Computed values

Within optB88-vdW//rev-vdW-DF2, *MoOCl4 → *MoCl4 + *O on Mo(321) predosed with hydrogen to 10.8 atoms nm⁻² (1.11 nm² cell) (remark: the same calculation in rev-vdW-DF2 missed its lab check on clean surfaces' barriers; the barrier may be too high, as the path starts above the reactants' lowest state; the layer rearranges into a higher form than its reference, and a lower one may exist; the clean surface's value is doubtful; further bonds break past the saddle) is found to have an energy of the transition state less that on the clean surface, both relative to the gas of 1.91 eV.